Calculated properties

We ran rev-vdW-DF2 on the Pt_Ni defect 0.2 Å beneath the Al/Ni-terminated (110) surface of NiAl (remark: this method missed its lab check on pure metals) and found that its Pt_Ni defect formation energy (μ_Pt from solid Pt, μ_Ni from ferromagnetic bulk Ni) is -1.08 eV and its seg. energy (ref. like site at depth 4.2 Å, negative favors this site) is -0.63 eV.
When substitutional F at a site 1.8 Å below the Ir(100) surface is calculated with RPBE on rescaled rev-vdW-DF2 geometries (remark: the same calculation in rev-vdW-DF2 missed its lab check on pure metals; the real surface reconstructs, unlike this one), the incorporation energy of F in place of Ir (F supplied by gaseous HF minus ½ H2, displaced atom going to crystalline Ir) is 4.72 eV and the seg. energy (ref. like site at depth 3.8 Å, negative favors this site) is 0.06 eV.
We ran r²SCAN+rVV10 on rescaled rev-vdW-DF2 geometries on aluminum replacing one host atom in the outermost plane of the copper (100) surface (remark: the same calculation in rev-vdW-DF2 missed its lab check on pure metals) and found that its ΔE_sub (Al from Al(s), Cu to Cu(s)) is -0.80 eV and its seg. energy (ref. like site at depth 5.4 Å, negative favors this site) is -0.08 eV.
We ran r²SCAN+rVV10 on rescaled rev-vdW-DF2 geometries on aluminum replacing one titanium atom 1.3 Å below the silicon-terminated (021) face of C49-TiSi2 (axes a < c < b, Al relaxes off the site) (remark: the same calculation in rev-vdW-DF2 missed its lab check on pure metals; the real surface would probably be partly covered by its own adatoms) and found that its ΔE_sub (Al from Al(s), Ti to Ti(s)) is 2.48 eV.
When copper replacing one host atom in the outermost plane of the molybdenum (100) surface is calculated with rev-vdW-DF2 (remark: this method missed its lab check on pure metals; run without spin, though it may be magnetic), the ΔE_sub (Cu from Cu(s), Mo to Mo(s)) is -0.63 eV and the seg. energy (ref. like site at depth 4.6 Å, negative favors this site) is -1.92 eV.
When Al-terminated γ-TiAl(110) with one Ti atom replaced by N at a depth of 4.2 Å (hkl relative to the 4-atom cell axes, relaxed N position is off-site) is calculated with rev-vdW-DF2 (remark: this method missed its lab check on pure metals), the formation energy of substitutional N at the Ti site relative to NH3(g) − 3/2 H2(g) and Ti(s) is 0.35 eV.
When ruthenium replacing one host atom in the outermost plane of the tantalum (110) surface is calculated with RPBE on rescaled rev-vdW-DF2 geometries (remark: the same calculation in rev-vdW-DF2 missed its lab check on pure metals), the ΔE_sub (Ru from Ru(s), Ta to Ta(s)) is -1.03 eV and the seg. energy (ref. like site at depth 4.6 Å, negative favors this site) is 0.11 eV.
We ran r²SCAN+rVV10 on rescaled rev-vdW-DF2 geometries on N substituted for one Mo atom 4.6 Å beneath the Mo/Si-terminated tetragonal MoSi2(110) surface (off-site relaxation of N) (remark: the same calculation in rev-vdW-DF2 missed its lab check on pure metals) and found that its formation energy of substitutional N at the Mo site relative to NH3(g) − 3/2 H2(g) and Mo(s) is 5.45 eV.
We ran r²SCAN+rVV10 on rescaled rev-vdW-DF2 geometries on the θ-CuAl2(001) slab with one Si atom substituted at the Cu site 3.5 Å below its Al-terminated surface (remark: the same calculation in rev-vdW-DF2 missed its lab check on pure metals; run without spin, though it may be magnetic) and found that its ΔE_sub (Si from Si(s), Cu to Cu(s)) is 1.11 eV.
We ran BEEF-vdW on rescaled rev-vdW-DF2 geometries on substitutional Ni at the Si site 2.1 Å below the Sc-terminated ScSi(010) surface (axes c < a < b) (remark: the same calculation in rev-vdW-DF2 missed its lab check on pure metals) and found that its Ni-for-Si replacement energy (reference states: ferromagnetic solid for Ni, elemental solid for Si) is 0.61 eV.
We ran r²SCAN+rVV10 on rescaled rev-vdW-DF2 geometries on Al in place of one Ti atom 4.0 Å below the Al-terminated Al3Ti(110) surface (remark: the same calculation in rev-vdW-DF2 missed its lab check on pure metals) and found that its ΔE_sub (Al from Al(s), Ti to Ti(s)) is 1.84 eV.
When substitutional N at the Nb site 1.2 Å below the Si-terminated NbSi2(10-12) surface (off-site relaxation of N) is calculated with r²SCAN+rVV10 on rescaled rev-vdW-DF2 geometries (remark: the same calculation in rev-vdW-DF2 missed its lab check on pure metals), the formation energy of substitutional N at the Nb site relative to NH3(g) − 3/2 H2(g) and Nb(s) is 3.63 eV and the seg. energy (ref. like site at depth 4.1 Å, negative favors this site) is -1.76 eV.
We ran r²SCAN+rVV10 on rescaled rev-vdW-DF2 geometries on the Zn_Sc defect 0.2 Å beneath the Al/Sc-terminated (111) surface of Al3Sc (remark: the same calculation in rev-vdW-DF2 missed its lab check on pure metals) and found that its ΔE_sub (Zn from Zn(s), Sc to Sc(s)) is 2.01 eV and its seg. energy (ref. like site at depth 4.9 Å, negative favors this site) is -0.98 eV.
We ran RPBE on rescaled rev-vdW-DF2 geometries on Mo in place of one Al atom 4.7 Å below the Al(111) surface (remark: the same calculation in rev-vdW-DF2 missed its lab check on pure metals) and found that its ΔE_sub (Mo from Mo(s), Al to Al(s)) is -0.88 eV.
We ran rev-vdW-DF2 on substitutional Mo at a site 1.9 Å below the Pd(100) surface (remark: this method missed its lab check on pure metals) and found that its ΔE_sub (Mo from Mo(s), Pd to Pd(s)) is -1.43 eV and its seg. energy (ref. like site at depth 3.9 Å, negative favors this site) is -0.11 eV.
When Ni/Si-terminated NiSi(111) with one Ni atom 1.7 Å below the surface replaced by S (cell edges b₀ < a₀ < c₀, S sits off the site in the optimized structure) is calculated with BEEF-vdW on rescaled rev-vdW-DF2 geometries (remark: the same calculation in rev-vdW-DF2 missed its lab check on pure metals; a host atom moved far off its site; metastable, as the impurity lies lower away from the site), the S-for-Ni replacement energy (reservoirs: gaseous H2S minus H2, ferromagnetic bulk Ni) is 1.59 eV and the seg. energy (ref. like site at depth 4.0 Å, negative favors this site) is -1.50 eV.